Computed values

We ran r2SCAN ΔSCF on the (As_{Te} + V_{Te}) complex in CdTe (cadmium telluride) (charge +1, atom: Te with 4 Cd at 2.76 to 2.88 Å, 4.7 Å from the defect) (remark: such values missed their lab check, which had only other elements) and found that its ΔE_B(Te 3d) relative to the perfect crystal is 0.42 eV, its initial-state Te 3d binding-energy shift with respect to the pristine crystal is 0.42 eV and its core-hole screening component of the tellurium 3d XPS chemical shift vs. the defect-free crystal is 0.00 eV.